Within harmonic transition-state theory on r2SCAN+rVV10//rev-vdW-DF2, the reaction HCOOH* → COOH* + H* on Rh(111) precovered with 1.9 acac per nm² (1.57 nm² cell, acac: acetylacetonate) (remark: the same calculation in rev-vdW-DF2 missed its lab check on clean surfaces' barriers; the slab's lower magnetic state isn't used) is found to have a log10 of the forward rate constant in s⁻¹ at 200 °C of 10.6, a log10 of the forward rate constant in s⁻¹ at 300 °C of 10.9, a log10 of the forward rate constant in s⁻¹ at 400 °C of 11.1 and a log10 k_b (s⁻¹ per site, unit coverages) at 300 °C of 2.8.

the reaction HCl* + O* → OH* + Cl* on Al/Cu-terminated η2-CuAl(001) (axes b < c < a) was studied in harmonic transition-state theory on optB88-vdW//rev-vdW-DF2 (remark: the same calculation in rev-vdW-DF2 missed its lab check on barriers), where its log10 of the forward rate constant in s⁻¹ at 200 °C, per site at unit coverages equals 11.8, its log10 of the forward rate constant in s⁻¹ at 300 °C, per site at unit coverages equals 12.0, its log10 of the forward rate constant in s⁻¹ at 400 °C, per site at unit coverages equals 12.2 and its log10 k_b (s⁻¹ per site, unit coverages) at 300 °C equals -0.6.

the reaction Ru(Me-amd)2(CO)2* → Ru(Me-amd)(CO)2* + Me-amd* on Ru(0001) precovered with 12.6 Si per nm² (1.59 nm² cell, Me-amd: N,N'-dimethylacetamidinate) was studied in harmonic transition-state theory on r2SCAN+rVV10//rev-vdW-DF2 (remark: the same calculation in rev-vdW-DF2 missed its lab check on clean surfaces' barriers; the surface itself rearranges; an adsorbed state may be short-lived; the layer has a lower arrangement that the search missed; the search may have missed a lower arrangement of the layer; the path may rise further; only an estimate, as no saddle converged; may be too fast, as any rise to the separated fragments isn't counted), where its log10 of the forward rate constant in s⁻¹ at 200 °C equals 12.4, its log10 of the forward rate constant in s⁻¹ at 300 °C equals 12.4 and its log10 of the forward rate constant in s⁻¹ at 400 °C equals 12.5.

Within harmonic transition-state theory on rev-vdW-DF2, MoOCl4* dissociation to MoCl4* + O* on the (110) face of Si-terminated Mo3Si carrying 5.9 CH3 per nm² (1.35 nm² surface supercell) (remark: this method missed its lab check on clean surfaces' barriers; the layer rearranges into a higher form than its reference, and a lower one may exist; may be too fast, as any rise to the separated fragments isn't counted) is found to have a log10 of the forward rate constant in s⁻¹ at 200 °C of 5.5, a log10 of the forward rate constant in s⁻¹ at 300 °C of 6.7, a log10 of the forward rate constant in s⁻¹ at 400 °C of 7.5 and a log₁₀ of the reaction probability per gas-surface collision at 300 °C, without blocking by the layer of 0.0.

the reaction acac* → CH3C(O)CHC(CH2)O* + H* on Al/Cu-terminated θ-CuAl2(101) (acac: acetylacetonate) was studied in harmonic transition-state theory on RPBE//rev-vdW-DF2, where its log10 of the forward rate constant in s⁻¹ at 200 °C equals 0.1, its log10 of the forward rate constant in s⁻¹ at 300 °C equals 2.1, its log10 of the forward rate constant in s⁻¹ at 400 °C equals 3.6 and its log10 k_b (s⁻¹ per site, unit coverages) at 300 °C equals 7.4.

the reaction CpH* → (Cp)* + H* on Pt(111) was studied in harmonic transition-state theory on RPBE//rev-vdW-DF2, where its log10 of the forward rate constant in s⁻¹ at 200 °C equals 5.7, its log10 of the forward rate constant in s⁻¹ at 300 °C equals 7.1, its log10 of the forward rate constant in s⁻¹ at 400 °C equals 8.1, its log10 k_b (s⁻¹ per site, unit coverages) at 300 °C equals 5.5 and its log10 of the reaction probability per gas-surface collision at 300 °C equals -4.5.

the elementary step SiHCl3* → SiHCl2* + Cl* on CoSi2(111) (Si termination) with 1,4-diisopropyl-1,4-diazabutadiene pre-adsorbed at 0.7 per nm² (1.49 nm² cell, iPr-dad: 1,4-diisopropyl-1,4-diazabutadiene) was studied in harmonic transition-state theory on RPBE//rev-vdW-DF2 (remark: the reactant is unbound in this method, so this means little), where its log10 of the forward rate constant in s⁻¹ at 200 °C equals 0.2, its log10 of the forward rate constant in s⁻¹ at 300 °C equals 2.2 and its log10 of the forward rate constant in s⁻¹ at 400 °C equals 3.6.

Within harmonic transition-state theory on rev-vdW-DF2, Cl loss from SiCl4* to form SiCl3* and Cl* on the Si-terminated (111) facet of C54-type TiSi2 already bearing 5.9 I adatoms per nm² (1.36 nm² surface supercell) (remark: this method missed its lab check on clean surfaces' barriers; the layer has a lower arrangement that the search missed; the barrier may be too high, as the path starts above the reactants' lowest state; the layer rearranges into a higher form than its reference, and a lower one may exist; DFT didn't follow the whole path; may be too fast, as any rise to the separated fragments isn't counted) is found to have a log10 of the forward rate constant in s⁻¹ at 200 °C of -7.2, a log10 of the forward rate constant in s⁻¹ at 300 °C of -3.8, a log10 of the forward rate constant in s⁻¹ at 400 °C of -1.4 and a log₁₀ of the reaction probability per gas-surface collision at 300 °C, without blocking by the layer of -16.4.

Within harmonic transition-state theory on optB88-vdW//rev-vdW-DF2, RuO3(OH)* dissociation to RuO4* + H* on the RuAl(110) surface exposing both Al and Ru (remark: the same calculation in rev-vdW-DF2 missed its lab check on barriers) is found to have a log10 of the forward rate constant in s⁻¹ at 200 °C of 5.3, a log10 of the forward rate constant in s⁻¹ at 300 °C of 6.6, a log10 of the forward rate constant in s⁻¹ at 400 °C of 7.6 and a log10 k_b (s⁻¹ per site, unit coverages) at 300 °C of 0.2.

the reaction H2O* + O* → 2 OH* on Al-terminated D023-ZrAl3(110) was studied in harmonic transition-state theory on RPBE//rev-vdW-DF2 (remark: the barrier may be too low, as DFT didn't follow the whole path), where its log10 of the forward rate constant in s⁻¹ at 200 °C, per site at unit coverages equals 10.1, its log10 of the forward rate constant in s⁻¹ at 300 °C, per site at unit coverages equals 10.4, its log10 of the forward rate constant in s⁻¹ at 400 °C, per site at unit coverages equals 10.6 and its log10 k_b (s⁻¹ per site, unit coverages) at 300 °C equals 3.1.

Within harmonic transition-state theory on rev-vdW-DF2, the HI* dissociation step to H* + I* on IrAl(110), Al/Ir termination, 4.9 I per nm² precoverage (1.02 nm² surface supercell) (remark: this method missed its lab check on clean surfaces' barriers) is found to have a log10 of the forward rate constant in s⁻¹ at 200 °C of 11.8, a log10 of the forward rate constant in s⁻¹ at 300 °C of 12.0, a log10 of the forward rate constant in s⁻¹ at 400 °C of 12.2 and a log10 k_b (s⁻¹ per site, unit coverages) at 300 °C of 3.5.

Within harmonic transition-state theory on r2SCAN+rVV10//rev-vdW-DF2, the elementary step SiH3N(C(CH3)(NCH(CH3)2))(CH(CH3)2)* → SiH2N(C(CH3)(NCH(CH3)2))(CH(CH3)2)* + H* over Cu(111) (remark: the same calculation in rev-vdW-DF2 missed its lab check on barriers; a lower, chelated state may have been missed) is found to have a log10 of the forward rate constant in s⁻¹ at 200 °C of 13.0, a log10 of the forward rate constant in s⁻¹ at 300 °C of 13.1 and a log10 of the forward rate constant in s⁻¹ at 400 °C of 13.1.

Within harmonic transition-state theory on RPBE//rev-vdW-DF2, the dissociation of adsorbed Ta(CH3O)(NH2) to adsorbed Ta(NH2) and CH3O on N-terminated ε-TaN(10-11) is found to have a log10 of the forward rate constant in s⁻¹ at 200 °C of 0.6, a log10 of the forward rate constant in s⁻¹ at 300 °C of 2.6, a log10 of the forward rate constant in s⁻¹ at 400 °C of 4.0 and a log10 k_b (s⁻¹ per site, unit coverages) at 300 °C of 9.1.

the reaction CH3CH(CH2)NH2* → CH2CH(CH2)NH2* + H* on Al-terminated NiAl(100) was studied in harmonic transition-state theory on rev-vdW-DF2 (remark: this method missed its lab check on barriers), where its log10 of the forward rate constant in s⁻¹ at 200 °C equals -0.8, its log10 of the forward rate constant in s⁻¹ at 300 °C equals 1.5, its log10 of the forward rate constant in s⁻¹ at 400 °C equals 3.1 and its log10 k_b (s⁻¹ per site, unit coverages) at 300 °C equals -2.4.

Ir(100): cyclo[CH2CH2CH2CHCH]* → cyclo[CH2CH2CHCHCH]* + H* was studied in harmonic transition-state theory on RPBE//rev-vdW-DF2, where its log10 of the forward rate constant in s⁻¹ at 200 °C equals 8.3, its log10 of the forward rate constant in s⁻¹ at 300 °C equals 9.1, its log10 of the forward rate constant in s⁻¹ at 400 °C equals 9.7, its log10 k_b (s⁻¹ per site, unit coverages) at 300 °C equals 6.3 and its log10 of the reaction probability per gas-surface collision at 300 °C equals -4.0.

the reaction Hf(NH2)CpCl3* → HfCpCl3* + NH2* on Hf/N-terminated HfN(100) was studied in harmonic transition-state theory on r2SCAN+rVV10//rev-vdW-DF2 (remark: the same calculation in rev-vdW-DF2 missed its lab check on barriers), where its log10 of the forward rate constant in s⁻¹ at 200 °C equals 1.4, its log10 of the forward rate constant in s⁻¹ at 300 °C equals 3.3, its log10 of the forward rate constant in s⁻¹ at 400 °C equals 4.7 and its log10 k_b (s⁻¹ per site, unit coverages) at 300 °C equals 4.1.

the reaction MoH2Cp2* + O* → MoH2(Cp)* + cyclo[CH(O)CHCHCHCH]* on Mo(110) precovered with 6.8 O per nm² (1.75 nm² surface supercell) was studied in harmonic transition-state theory on r2SCAN+rVV10//rev-vdW-DF2 (remark: the same calculation in rev-vdW-DF2 missed its lab check on clean surfaces' barriers; an adsorbate's ring lies on the surface, and has nearly left its metal; the barrier may be far too high, as the path may not begin at the reactant's lowest pose; the barrier may be too low, as DFT didn't follow the whole path; DFT didn't follow the whole path; may be too fast, as any rise to the separated fragments isn't counted), where its log10 of the forward rate constant in s⁻¹ at 200 °C, per site at unit coverages equals -6.9, its log10 of the forward rate constant in s⁻¹ at 300 °C, per site at unit coverages equals -3.5 and its log10 of the forward rate constant in s⁻¹ at 400 °C, per site at unit coverages equals -1.1.

the elementary step *CH3Br → *CH3 + *Br on tetragonal-phase MoSi2(110) with mixed Mo/Si termination was studied in harmonic transition-state theory on optB88-vdW//rev-vdW-DF2 (remark: the same calculation in rev-vdW-DF2 missed its lab check on barriers), where its log10 of the forward rate constant in s⁻¹ at 200 °C equals 5.6, its log10 of the forward rate constant in s⁻¹ at 300 °C equals 6.9, its log10 of the forward rate constant in s⁻¹ at 400 °C equals 7.8, its log10 k_b (s⁻¹ per site, unit coverages) at 300 °C equals -2.8 and its log10 of the reaction probability per gas-surface collision at 300 °C equals -1.2.

dissociation of adsorbed RuF5 into RuF4* and F* on the Ru/Si-terminated (110) surface of CsCl-type RuSi at a Cl precoverage of 6.2 nm⁻² (0.97 nm² surface supercell) was studied in harmonic transition-state theory on rev-vdW-DF2 (remark: this method missed its lab check on clean surfaces' barriers; the surface itself rearranges; an adsorbed state may be short-lived; the saddle has no imaginary mode on a rigid slab; the search may have missed a lower arrangement of the layer; may be too fast, as any rise to the separated fragments isn't counted), where its log10 of the forward rate constant in s⁻¹ at 200 °C equals 12.2, its log10 of the forward rate constant in s⁻¹ at 300 °C equals 12.3 and its log10 of the forward rate constant in s⁻¹ at 400 °C equals 12.3.

Within harmonic transition-state theory on r2SCAN+rVV10//rev-vdW-DF2, the step SiH4* + Cl* → SiH3* + HCl* on Mo5Si3(110) with Si termination (remark: the same calculation in rev-vdW-DF2 missed its lab check on barriers; only an estimate, as no saddle converged) is found to have a log10 of the forward rate constant in s⁻¹ at 200 °C, per site at unit coverages of -7.9, a log10 of the forward rate constant in s⁻¹ at 300 °C, per site at unit coverages of -4.2, a log10 of the forward rate constant in s⁻¹ at 400 °C, per site at unit coverages of -1.6 and a log10 k_b (s⁻¹ per site, unit coverages) at 300 °C of 5.6.

Within harmonic transition-state theory on optB88-vdW//rev-vdW-DF2, the reaction WO2Cl2* + Si(CH3)3* → WO2Cl* + SiCl(CH3)3* on W(110) (remark: the same calculation in rev-vdW-DF2 missed its lab check on barriers; a pose with a barely broken bond is lower; an earlier saddle may be higher) is found to have a log10 of the forward rate constant in s⁻¹ at 200 °C, per site at unit coverages of -2.8, a log10 of the forward rate constant in s⁻¹ at 300 °C, per site at unit coverages of 0.3 and a log10 of the forward rate constant in s⁻¹ at 400 °C, per site at unit coverages of 2.4.

Within harmonic transition-state theory on optB88-vdW//rev-vdW-DF2, the SiH2Cl2* → SiH2Cl* + Cl* step on Si-terminated t-WSi2(112) at a N(CH3)2 precoverage of 4.0 nm⁻² (1.24 nm² surface supercell) (remark: the same calculation in rev-vdW-DF2 missed its lab check on clean surfaces' barriers; the barrier may be too high, as the path starts above the reactants' lowest state) is found to have a log10 of the forward rate constant in s⁻¹ at 200 °C of -0.2, a log10 of the forward rate constant in s⁻¹ at 300 °C of 1.8, a log10 of the forward rate constant in s⁻¹ at 400 °C of 3.2, a log10 k_b (s⁻¹ per site, unit coverages) at 300 °C of -3.6 and a log₁₀ of the reaction probability per gas-surface collision at 300 °C, without blocking by the layer of -10.4.

Within harmonic transition-state theory on RPBE//rev-vdW-DF2, the reaction TiCpCl3* → TiCpCl2* + Cl* on Al-terminated γ-TiAl(110) precovered with 5.8 C2H5 per nm² (1.37 nm² cell) (remark: the surface itself rearranges; the layer rearranges into a higher form than its reference, and a lower one may exist; may include a further rebuilding of the surface; a lower path, on which other bonds change too, may exist; may be too fast, as any rise to the separated fragments isn't counted; the reactant is unbound in this method, so this means little) is found to have a log10 of the forward rate constant in s⁻¹ at 200 °C of -9.5, a log10 of the forward rate constant in s⁻¹ at 300 °C of -5.5 and a log10 of the forward rate constant in s⁻¹ at 400 °C of -2.7.

Within harmonic transition-state theory on r2SCAN+rVV10//rev-vdW-DF2, the reaction CoO(Cp)* → Co(Cp)* + O* on Co(0001) (remark: the same calculation in rev-vdW-DF2 missed its lab check on barriers; its magnetic state may differ from rev-vdW-DF2's) is found to have a log10 of the forward rate constant in s⁻¹ at 200 °C of 7.3, a log10 of the forward rate constant in s⁻¹ at 300 °C of 8.3, a log10 of the forward rate constant in s⁻¹ at 400 °C of 9.1 and a log10 k_b (s⁻¹ per site, unit coverages) at 300 °C of 8.4.

the reaction RhCl(CO)2* → Rh(CO)2* + Cl* on Si-terminated MnP-type RhSi(011) (axes b < a < c) precovered with 7.6 CH3 per nm² (1.58 nm² cell) was studied in harmonic transition-state theory on RPBE//rev-vdW-DF2 (remark: the surface itself rearranges; the layer rearranges into a higher form than its reference, and a lower one may exist; the barrier may be too high, as the path starts above the reactants' lowest state; the search may have missed a lower arrangement of the layer; may be too fast, as any rise to the separated fragments isn't counted; the reactant is unbound in this method, so this means little), where its log10 of the forward rate constant in s⁻¹ at 200 °C equals 6.6, its log10 of the forward rate constant in s⁻¹ at 300 °C equals 7.8 and its log10 of the forward rate constant in s⁻¹ at 400 °C equals 8.6.

the reaction AlH(EtCp)* → Al(EtCp)* + H* on Al/Co-terminated CoAl(110) was studied in harmonic transition-state theory on optB88-vdW//rev-vdW-DF2 (remark: the same calculation in rev-vdW-DF2 missed its lab check on barriers; an adsorbate's ring lies on the surface, and has nearly left its metal), where its log10 of the forward rate constant in s⁻¹ at 200 °C equals 12.8, its log10 of the forward rate constant in s⁻¹ at 300 °C equals 12.8 and its log10 of the forward rate constant in s⁻¹ at 400 °C equals 12.9.

Within harmonic transition-state theory on optB88-vdW//rev-vdW-DF2, SiCl2N(CH3)2* → SiClN(CH3)2* + Cl* on Si-terminated HfSi(210) (b < c < a) (remark: the same calculation in rev-vdW-DF2 missed its lab check on barriers) is found to have a log10 of the forward rate constant in s⁻¹ at 200 °C of 12.5, a log10 of the forward rate constant in s⁻¹ at 300 °C of 12.5, a log10 of the forward rate constant in s⁻¹ at 400 °C of 12.5 and a log10 k_b (s⁻¹ per site, unit coverages) at 300 °C of 8.7.

ZrBr2* + H* → ZrBr* + HBr* at the Si-terminated (021) facet of ZrSi2, Miller indices referred to axes c < a < b was studied in harmonic transition-state theory on rev-vdW-DF2 (remark: this method missed its lab check on barriers; only an estimate, as no saddle converged), where its log10 of the forward rate constant in s⁻¹ at 200 °C, per site at unit coverages equals -8.9, its log10 of the forward rate constant in s⁻¹ at 300 °C, per site at unit coverages equals -5.0, its log10 of the forward rate constant in s⁻¹ at 400 °C, per site at unit coverages equals -2.2 and its log10 k_b (s⁻¹ per site, unit coverages) at 300 °C equals 12.4.

Within harmonic transition-state theory on rev-vdW-DF2, the reaction Sc(N(CH3)2)2* → Sc(N(CH3)2)* + N(CH3)2* on Sc/Si-terminated ScSi(010) (axes c < a < b) (remark: this method missed its lab check on barriers; the saddle has no imaginary mode on a rigid slab) is found to have a log10 of the forward rate constant in s⁻¹ at 200 °C of 1.4, a log10 of the forward rate constant in s⁻¹ at 300 °C of 3.5, a log10 of the forward rate constant in s⁻¹ at 400 °C of 5.0 and a log10 k_b (s⁻¹ per site, unit coverages) at 300 °C of 11.1.

Within harmonic transition-state theory on rev-vdW-DF2, the reaction CHCHC* → CHC* + CH* on Ni-terminated δ-Ni2Si(100) (axes b < a < c) precovered with 15.3 Si per nm² (1.05 nm² surface supercell) (remark: this method missed its lab check on clean surfaces' barriers; the surface itself rearranges) is found to have a log10 of the forward rate constant in s⁻¹ at 200 °C of -7.4, a log10 of the forward rate constant in s⁻¹ at 300 °C of -3.7, a log10 of the forward rate constant in s⁻¹ at 400 °C of -1.2 and a log10 k_b (s⁻¹ per site, unit coverages) at 300 °C of -5.8.

scission of surface-bound CH2NH2 into surface-bound CH2 and NH2 on the Si/Ti termination of Ti5Si3(0001) was studied in harmonic transition-state theory on optB88-vdW//rev-vdW-DF2 (remark: the same calculation in rev-vdW-DF2 missed its lab check on barriers; the program warned about an electronic state), where its log10 of the forward rate constant in s⁻¹ at 200 °C equals 7.3, its log10 of the forward rate constant in s⁻¹ at 300 °C equals 8.4, its log10 of the forward rate constant in s⁻¹ at 400 °C equals 9.2 and its log10 k_b (s⁻¹ per site, unit coverages) at 300 °C equals -1.0.